DFT results

At the r2SCAN+D3(BJ)-ATM level, a (001)-oriented N2OZr2 surface [C2/m, #12] (12.2 Å film) shows a surface energy of 1.10 J/m^2. According to r2SCAN meta-GGA, the (100) surface of Rb2MnHgCl6 [Fm-3m] (10.8 Å film) (remark: not the ground state) has a maximum site-projected spin moment of 4.494 μ_B. According to optB88-vdW, Al on the Ge site in Bi2Ge2MgPt7 [Fmmm, #69] (1 in 4) has a mean density of states in a window of roughly ±0.4 eV centred on E_F of 0.541 states/eV per atom. At the HSE06 hybrid DFT level, FeAlSi [I4mm] shows a mean density of states in a window of roughly ±0.4 eV centred on E_F of 0.115 states/eV per atom, a spin polarisation near the Fermi level of 99.65 % and a maximum site-projected spin moment of 1.475 μ_B.